Computed values

crystal	system	functional	remark	E_onset(with defect) − E_onset(without defect) for the same atom's O K-edge absorption [eV]	O K-edge absorption centroid shift relative to the same atom without the defect [eV]
amorphous oxide of Ga and Zn in the atomic ratio 1:1	O atom (of a hydroxyl; neighbours Zn at 1.95 Å (which has 4 O), Zn at 1.95 Å (4 O), Zn at 2.35 Å (4 O); H at 0.970 Å; 0.97 Å from the defect) at interstitial H (charge +1; as a hydroxyl; nearest metals Zn at 2.3 Å, Zn at 2.4 Å, Zn at 2.5 Å, Zn at 2.8 Å and Zn at 3.2 Å)	r²SCAN with a full core hole	such values missed their lab check; a learned potential made the glass	2.01	0.71